Q: What does r2SCAN+rVV10 give for a C atom (bonded to 3 H and O) of intact adsorbed MeOH on bare (110) face of NiAl (coverage 1.08 per nm²)?
A: The d(C–H) is 1.09 Å, the d(C–O) is 1.45 Å and the height relative to the topmost heavy atom of the surface before adsorption is 3.1 Å.

Q: What does HSE06 give for B₂GaIr₅Mg₂ (P4/mbm) (r2SCAN structure)?
A: The Sharvin conductance per unit area through the (001) plane is 0.503 ×10¹⁵ S/m², the Sharvin conductance per unit area through the (100) plane is 0.346 ×10¹⁵ S/m², the Sharvin conductance per unit area through the (110) plane is 0.324 ×10¹⁵ S/m², the Sharvin conductance per unit area through the (101) plane is 0.494 ×10¹⁵ S/m² and the Sharvin conductance per unit area through the (111) plane is 0.487 ×10¹⁵ S/m².

Task: estimate the RPBE ΔSCF on r2SCAN+rVV10 geometries result for an N atom (bonded to 2 H and C, and to Ru of the surface; donating an H bond to O) of intact adsorbed BuNH2 on 0.25 ML O(hcp)/Ru(0001)-(2×2) (coverage 0.99 per nm²) (remark: not checked against measurements).
Answer: core-level N 1s binding-energy shift (relative to N bonded to 2 H and C in gaseous BuNH2, after adding the adsorbate-free surface's work function) -0.05 eV

Q: What does HSE06 on r2SCAN+rVV10 geometries give for the HfS₂ (top)/ZrS₂ (bottom) bilayer with antiparallel alignment and AbC AcB stacking (sites lettered from the bottom, anions in capitals, strained to a common lattice) (remark: not checked against measurements)?
A: The zone-center VBM energy with the top-side vacuum level set to zero is -7.017 eV, the projected weight of the highest-energy valence band state on layer 1 from the bottom is 74 %, the projected weight of the highest-energy valence band state on layer 2 from the bottom is 26 %, the E_CBM at M w.r.t. the vacuum above the top surface is -5.101 eV, the fraction of the CBM probability density in layer 1 from the bottom is 99 % and the fraction of the CBM probability density in layer 2 from the bottom is 1 %.

Task: estimate the r2SCAN result for oxygen vacancy near the a-SiO₂/a-InGaZnO₄ interface (4.2 Å into the amorphous InGaZnO4 from interface 1, at a site bonded to 1 Ga + 2 In) (remark: one site in one model; a metastable level in HSE06; the glass itself may hold the carrier; not converged with the cell's size; the same calculation in HSE06 missed its lab check).
Answer: E_t − E_v (+1/0), a-InGaZnO₄ 1.42 eV

Task: estimate the HSE06 on r2SCAN geometries result for an O atom (bonded to 1 Ga and 2 Zn; 3.11 Å from the defect) at an O vacancy (charge 0; the missing O was bonded to 1 In, 1 Ga and 2 Zn; nearest metals Zn at 1.8 Å, Ga at 2.1 Å, In at 2.5 Å, Zn at 2.6 Å and Zn at 2.9 Å) in amorphous indium gallium zinc oxide with an atomic ratio of In:Ga:Zn = 1:1:2 (remark: such values missed their lab check; a learned potential made the glass).
Answer: ¹⁷O NMR quadrupolar coupling parameter C_Q 4.61 MHz

Task: estimate the optB88-vdW//r2SCAN+rVV10 result for the reaction HfCl4 → HfCl3* + Cl* (opening one of the surface's Si-O bonds) on amorphous SiO₂ with 4.1 Si-CH₃ groups/nm² (1.45 nm² cell) (remark: not checked against measurements; may include the release of crowding strain; one patch of a glass that a learned potential made; the slab may have a lower form).
Answer: E(adsorbed products) − E(separated reactants) -1.54 eV

Q: What does r2SCAN ΔSCF on r2SCAN+rVV10 geometries give for an Al atom (bonded to 4 Mo of the surface) of the adsorbed product of the step AlMe* → Al* + Me* (earlier: AlMe3 monomer dissociates at its bond to Me, then the fragment gives Me to the face) on uncovered (110) face of molybdenum (coverage 0.89 per nm²) (remark: not checked against measurements; the product may have lower forms)?
A: The core-level Al 2p3/2 binding-energy shift (relative to Al bonded to 3 C in gaseous AlMe3, after adding the adsorbate-free surface's work function) is -3.00 eV, the initial-state part of the Al 2p3/2 shift (relative to Al bonded to 3 C in gaseous AlMe3, after adding the adsorbate-free surface's work function) is 1.17 eV and the final-state (screening) part of the Al 2p3/2 shift (relative to Al bonded to 3 C in gaseous AlMe3, after adding the adsorbate-free surface's work function) is -4.17 eV.

Q: What does r2SCAN+rVV10 give for a pseudomorphic Ta film on the bare TaC(100) surface (remark: this method missed its lab check on wetting)?
A: The ΔE per atom for adding monolayer 1 from unstrained bulk metal (< 0 for wetting) is 0.82 eV, the incremental formation energy per atom of layer 2 vs. unstrained bulk metal is 0.03 eV, the incremental formation energy per atom of layer 3 vs. unstrained bulk metal is -0.28 eV, the areal energy cost of depositing the first monolayer from the bulk metal (negative if favorable) is 1.32 J/m2 and the monolayer binding energy per adatom, relative to atoms in vacuum, for the first ML (> 0 if bound) is 7.49 eV.

Q: What does LC-ωPBE-D3(BJ)/SMD//B3LYP-D4 with no outer waters and a literature proton hydration energy give for the aqueous equilibrium [MoO(OH)4]⁻ + H2O ⇌ [MoO(OH)5]²⁻ + H⁺ (remark: the same calculation in ωB97M-V/SMD missed its lab check; the method's mean absolute error on like measurements is 4.1 log units)?
A: The ionisation constant pKa at 25 °C is 25.5.

Task: estimate the HSE06 result for As in an interstitial position in O₃W (P2₁/c) (with the pure elements as reservoirs) (remark: a lower state may be missing; not checked against measurements).
Answer: ΔH_f (E_F = E_VBM + E_g/2) -2.66 eV, thermodynamically stable charge state at E_F = E_VBM + E_g/2 3 e and defect formation energy at the valence band maximum (q = +3) -7.33 eV

Task: estimate the B3LYP-D4/C-PCM result for the transition state in the aqueous cleavage of the Ti-N bond of Ti(OH)3-NHTi(OH)3 (a cluster model of the oxidised surface of a nitride of Ti) by water (helped by NH3) (3 further explicit waters, etchant at 1 mol/L, hydrolysis; at this point: Ti-N breaks).
Answer: d(Ti–N) for the bond to the leaving group 3.114 Å and imag. freq. (abs. value) 85 cm-1

Q: What does PBEsol give for Σ3 (112)[11̄0] symmetric tilt grain boundary in fcc Al (remark: the same calculation in r2SCAN missed its lab check)?
A: The GBE (grain boundary energy) is 0.426 J/m2.

Task: estimate the r2SCAN result for an O atom (bonded to 3 In and 1 Zn; 3.56 Å from the defect) at an O vacancy holding one H (charge +1; as H on metal; the missing O was bonded to 2 In and 1 Zn; nearest metals In at 2.1 Å, In at 2.1 Å, Zn at 2.2 Å, In at 3.2 Å and Zn at 3.2 Å) in amorphous In-Ga-Zn oxide (In:Ga:Zn = 5:1:3) (remark: such values missed their lab check; a learned potential made the glass).
Answer: ¹⁷O NMR quadrupolar coupling parameter C_Q -1.16 MHz and EFG tensor asymmetry 0.47

Q: What does B2GP-PLYP-D3(BJ)//ωB97X-D3(BJ) give for the gas-phase dissociation Mo(CO)5(PMe3) → Mo(CO)4(PMe3) + CO (remark: not checked against measurements)?
A: The dissociation energy at 0 K is 1.82 eV.

Task: estimate the CCSD(T)//ωB97X-D3(BJ) result for the gas-phase ion-pair formation e⁻ + nBuOH → CH3CH2CH2CHOH⁺ + H⁻ + e⁻ (parent molecule: 1-butanol) (remark: not checked against measurements).
Answer: reaction threshold energy from thermochemistry at 0 K 9.78 eV

Q: What does r2SCAN give for O in an interstitial position in 4H-CSi (P6₃mc) (4H polytype, charge 0, Cs symmetry)?
A: The bond length r(O–C) in the defect centre is 1.413 Å and the net μ_spin is 0 μB.

Q: What does r2SCAN+rVV10 give for a C atom (in CO; bonded to O, and to 3 Rh of the surface) of reacted Co(CO)3(NO) (split into C2CoNO3 (on Rh) and CO (on Rh)) on uncovered (111) face of rhodium (coverage 1.01 per nm²) (remark: other products may be lower)?
A: The d(C–O) is 1.18 Å, the smallest r(C–Rh) to a substrate atom is 2.06 Å, the maximum C–Rh bond distance to the substrate is 2.07 Å and the height relative to the topmost heavy atom of the surface before adsorption is 1.4 Å.

Q: What does r2SCAN+rVV10 give for a wurtzite AlN(0001) film sandwiched between Ti-terminated TiN(111) electrodes under short-circuit conditions (8 cation planes thick, rock-salt TiN strained to fit the film, abrupt single-domain model, at the interface that the polarization points away from) (remark: not checked against measurements)?
A: The distance between the film's outermost cation plane and the first electrode plane is 2.62 Å, the intralayer buckling of the electrode's 1st layer is 0.00 Å, the total Bader charge in the interface-side half of the electrode slab is 5.36 e/nm², the mean Bader charge on the outermost nitrogen atoms of the film is -2.27 e and the maximum height of the film's N atoms above its outermost cation plane is 0.58 Å.

Task: estimate the r2SCAN+rVV10 result for the reaction [C2H3O2]* + Mo(C6H6)2 → [C2H3O2]Mo(C6H6)* + C6H6 at a full inhibitor layer of acetic acid (bound by AcOH → C2H3O2* + ½ H2; 7.4 per nm²) on clean (110) facet of W (1.48 nm² cell) (remark: not checked against measurements; a lower path may exist; from a constrained structure, not a true saddle).
Answer: E_TS − E_IS, with the adsorbed state as initial state (IS) 2.60 eV

Q: What does B2GP-PLYP-D3(BJ)//ωB97X-D3(BJ) give for the SF₂Br⁻ + F dissociation channel of electron attachment to an isolated SF₃Br molecule (remark: not checked against measurements)?
A: The reaction threshold energy from thermochemistry at 0 K is 0.02 eV.

Task: estimate the optB88-vdW//r2SCAN+rVV10 result for an inhibitor layer of (dimethylamino)trimethylsilane (bound by SiMe3(NMe2) + H* → SiC3H9* + C2H7N) on Si(100)-(2×1), with one OH and one H on each dimer, and every OH on the same side of the row (1.18 nm² cell) (remark: r2SCAN+rVV10 missed its lab check on layers' densities and losses).
Answer: coverage at saturation, defined by site exhaustion or by further molecules gaining over 0.5 eV less than the first 3.4 molecules per nm²

Task: estimate the DD-r2SCAN result for a Ge dopant on a N site in beta-N₄Si₃ (P6₃/m) (on the N site with 3 Si neighbours at a mean 1.74 Å, net spin 1 μB at charge -2 and 0 μB at charge -3) (remark: it has rearranged away from the named sites; one charge is never the lowest (negative U); such values missed their lab check).
Answer: luminescence band width at 0 K for capture of a hole by the defect with charge -3 0.81 eV

Q: What does HSE06 give for Mn on Ge's site in diamond-cubic Ge (Fd-3m) (in its lowest form at each charge) (remark: a charge isn't stable at this strain)?
A: The defect level (0/-1) above E_v with +2% biaxial strain in the (001) plane, in the energetically preferred orientation is -0.073 eV.

Task: estimate the HSE06 result for RhPb (P6/mmm) (r2SCAN structure).
Answer: Sharvin conductance per unit area through the (0001) plane 0.816 ×10¹⁵ S/m², Sharvin conductance per unit area through the (101̄0) plane 0.229 ×10¹⁵ S/m², Sharvin conductance per unit area through the (112̄0) plane 0.233 ×10¹⁵ S/m² and Sharvin conductance per unit area through the (101̄1) plane 0.618 ×10¹⁵ S/m²

Task: estimate the HSE06 result for Co on W's site in free-standing monolayer 2H-WSe2 (remark: a charge is only barely stable; such values missed their lab check).
Answer: (1-/2-) double acceptor level above the valence band 2.07 eV, (1-/2-) double acceptor level below the conduction band 0.01 eV and (-1/-2) transition level referenced to vacuum -3.41 eV

Q: What does r2SCAN give for an H atom (of a hydroxyl; nearest O at 0.986 and 1.88 Å; its O has Zn at 2.05 Å (which has 4 O), In at 2.21 Å (5 O), Zn at 2.21 Å (5 O)) at interstitial H (charge -1; as a hydroxyl; nearest metals Zn at 2.5 Å, In at 2.7 Å, In at 2.8 Å, Ga at 2.9 Å and Zn at 2.9 Å) in amorphous indium gallium zinc oxide with an atomic ratio of In:Ga:Zn = 2:2:1 (remark: such values missed their lab check, which had only other elements; a learned potential made the glass; it may ionize in a larger cell; metals trap two of the electrons, and in HSE06 such forms are almost never as stable as charge +1; includes a lasting rearrangement of the glass)?
A: The nuclear quadrupole coupling constant C_Q of ²H is 0.235 MHz and the EFG tensor asymmetry is 0.05.

Q: What does transition-state theory on rev-vdW-DF2//r2SCAN+rVV10 give for HfCl4 adsorbed on a full inhibitor layer of butylphosphonic acid (bound by BuPO3H2 + OH* → PC4H10O3* + H2O; 4.7 per nm²), less one molecule per cell, on amorphous Ta2O5 with 4.7 OH per nm² (1.27 nm² cell, gas at 10 Pa) (remark: not checked against measurements; one patch of a glass that a learned potential made; the reference layer relaxed to a lower form; the slab has a lower form; with estimated vibrations)?
A: The base-10 logarithm of the equilibrium fractional coverage of the intact adsorbate at 250 °C, without reactions is -0.5.

Task: estimate the PBEsol result for wurtzite GaN containing 16.7 at.% lanthanum relative to total cations ((0001) film at -3% biaxial strain, one quasi-random Ga40La8N48 cell) (remark: the same calculation in HSE06 missed its lab check).
Answer: calculated electronic band gap (counting any defect levels) 1.20 eV

Q: What does ωB97X-D3(BJ) give for gaseous HfH2Cl2 (name: dichlorodihydridohafnium)?
A: The zero-point vibrational energy is 0.396 eV, the min. harmonic vib. freq. is 91 cm-1 and the highest harmonic frequency is 1801 cm-1.

Task: estimate the scalar-relativistic Hartree-Fock result for an isolated Na⁰–Cd⁰ atom pair (lowest electronic state found, head-on collision, by centre-of-mass energy) (remark: not checked against measurements).
Answer: minimum approach distance at an energy of 1 eV 2.419 Å, minimum approach distance at an energy of 3 eV 2.004 Å, minimum approach distance at an energy of 10 eV 1.584 Å, minimum approach distance at an energy of 30 eV 1.278 Å, minimum approach distance at an energy of 100 eV 0.995 Å and minimum approach distance at an energy of 300 eV 0.737 Å

Task: estimate the optB88-vdW//rev-vdW-DF2 result for the BH₂OC(CF₃)(CHC(CF₃)(O)) surface species on Ir(211) (remark: the same calculation in rev-vdW-DF2 missed its lab check; a bond is so stretched that an adsorbate may be little more than its pieces; some starts fell apart, so it may be short-lived).
Answer: chemisorption or physisorption energy (negative if bound) -2.73 eV and E_f vs. BH₃(g), H₂O(g), CH₄(g), HF(g) and H₂(g) 5.24 eV